When the V_N-S_N complex in wurtzite AlN (charge -1, spin 1/2, about C1 symmetry, nucleus: N with 4 Al at 1.84 to 1.93 Å, 4.37 Å from the atom with the most spin) is calculated with r2SCAN on HSE06 geometries (remark: in a test radical the isotropic part was over 25% off the all-electron value), the ¹⁴N isotropic hyperfine coupling constant is 19.6 MHz and the axial part b of the ¹⁴N hyperfine interaction (A∥ = a_iso + 2b) is 1.65 MHz.

When the Pd_Si defect in β-N4Si3 (P6_3/m) (charge -2, spin 1, about Cs symmetry, nucleus: N with 3 Si at 1.74 to 1.76 Å, 3.0 Å from the atom with the most spin) is calculated with PBEsol on HSE06 geometries, the ¹⁴N isotropic hyperfine coupling constant is 2.44 MHz, the axial part b of the ¹⁴N hyperfine interaction (A∥ = a_iso + 2b) is 0.97 MHz, the CQ(¹⁴N) is -2.13 MHz and the net unpaired spin inside the atomic Voronoi polyhedron is 0.040 electrons.

When the Be_B-Be_B complex in hexagonal BN (at the measured lattice, charge -1, spin 1/2, about C2 symmetry, nucleus: N with 3 B at 1.43 to 1.47 Å, 2.44 Å from the atom with the most spin, mean of 2 alike) is calculated with PBEsol on HSE06 geometries, the ¹⁴N isotropic hyperfine coupling constant is 2.24 MHz, the axial part b of the ¹⁴N hyperfine interaction (A∥ = a_iso + 2b) is 1.87 MHz and the net unpaired spin inside the atomic Voronoi polyhedron is 0.033 electrons.

When the N_i-Fe_Ga complex in wurtzite GaN (charge +1, spin 5/2, about C1 symmetry, nucleus: N with 1 N at 1.25 Å, 2 Ga at 2.01 to 2.09 Å and 1 Fe at 2.03 Å, part of the defect, 2.03 Å from the atom with the most spin) is calculated with HSE06 hybrid DFT (remark: a state with opposed spins is lower; not HSE06's ground state), the ¹⁴N isotropic hyperfine coupling constant is 2.33 MHz, the axial part b of the ¹⁴N hyperfine interaction (A∥ = a_iso + 2b) is 3.84 MHz, the CQ(¹⁴N) is -1.11 MHz, the ηQ is 0.80, the net unpaired spin inside the atomic Voronoi polyhedron is 0.112 electrons and the PAW-sphere s spin population of the atom is 0.004 electrons.